First-principles data

[DFT-r2SCAN] Pt5Au (P4/mmm), (110) surface, 9.9 Å film: mean nearest-neighbor separation = 2.752 Å, slab thickness between the outermost nuclei = 8.270 Å, closest atom–atom distance = 2.718 Å
[DFT-PBEsol] GaCo6Fe5(001) surface (Immm, orthorhombic), 11.9 Å thin film: mean nearest-neighbor separation = 2.393 Å, slab thickness between the outermost nuclei = 10.03 Å, closest atom–atom distance = 2.332 Å
[DFT-r2SCAN] TiBa2S3Se(010) surface (Immm, orthorhombic), 4.9 Å thin film: mean nearest-neighbor separation = 2.605 Å, slab thickness between the outermost nuclei = 4.035 Å, closest atom–atom distance = 2.411 Å
[r²SCAN+D3(BJ)] Bi5SbS2Te7 (Cm, monoclinic), two-dimensional crystal, 2L: mean nearest-neighbor separation = 2.942 Å, vertical distance between the top and bottom atoms = 18.05 Å, average spacing between adjacent layers = 10.36 Å